DFT results

We ran r²SCAN on F_O in the TiN(001)–m-ZrO2(010)–TiN(001) capacitor stack with 5.5 surplus O per nm² (interface 1, 2.0 Å from the electrode's outermost plane, site bonded to 1 Ti and 2 Zr, 9.2×10¹³ /cm²) (remark: one site in one model) and found that its Bader electron transfer from the defect to the electrode is 0.35, its nearest-neighbour distance of the F atom (F–Ti) is 2.08 Å and its Bader charge on F is -0.79 e.